DFT results

TiGeO4 in P21/c
functional: rigid-ion Morse (force field)
cell volume per atom: 10 Å3/atom

Sb2STe2, ultrathin sheet
functional: PBE+D3(BJ)
ionisation energy: 5.0 eV